formula	space group	system	theory	surface energy [J m⁻²]
PdRb2C2	P-3m1, #164	(11-20) slab, 5.3 Å thick film	PET-OMAD-S (machine-learned potential)	0.2